| compound | functional | remark | result |
|---|---|---|---|
| an O vacancy in amorphous In-Ga-Zn oxide (In:Ga:Zn = 3:1:2) | HSE06 (relaxed in HSE06) + transition-state theory with r2SCAN prefactors | a learned potential made the glass; not checked against measurements | standard deviation across samples of the Arrhenius activation energy of defect diffusion, charge state +2, 100 to 400 °C 0.23 eV |
| H interstitial in an amorphous Sn-Zn mixed oxide (Sn:Zn = 1:2 by moles of metal) | HSE06 (relaxed in HSE06) + transition-state theory with r2SCAN prefactors | a learned potential made the glass; the activation energy is too high, to judge by measurements on In-Ga-Zn oxides | standard deviation across samples of the Arrhenius activation energy of defect diffusion, charge state +1, 100 to 400 °C 0.07 eV |
| a-SnO2 with interstitial H | HISS + transition-state theory with r2SCAN prefactors | a learned potential made the glass; the activation energy is too high, to judge by measurements on In-Ga-Zn oxides | standard deviation across samples of the Arrhenius activation energy of defect diffusion, charge state +1, 100 to 400 °C 0.25 eV |
| H interstitial in an amorphous In-Hf mixed oxide (In:Hf = 5:1 by moles of metal) | DD-PBE0 + transition-state theory with r2SCAN prefactors | a learned potential made the glass; the activation energy is too high, to judge by measurements on In-Ga-Zn oxides | standard deviation across samples of the Arrhenius activation energy of defect diffusion, charge state +1, 100 to 400 °C 0.22 eV |
| O vacancy in amorphous In–Ga–Zn–O with a cation ratio In:Ga:Zn of 5:1:3 | HSE06 + transition-state theory with r2SCAN prefactors | a learned potential made the glass; not checked against measurements | standard deviation across samples of the Arrhenius activation energy of defect diffusion, charge state +2, 100 to 400 °C 0.20 eV |
| H interstitial in an amorphous In-Si mixed oxide (In:Si = 5:1 by moles of metal) | HSE06 + transition-state theory with r2SCAN prefactors | a learned potential made the glass; the activation energy is too high, to judge by measurements on In-Ga-Zn oxides | standard deviation across samples of the Arrhenius activation energy of defect diffusion, charge state +1, 100 to 400 °C 0.18 eV |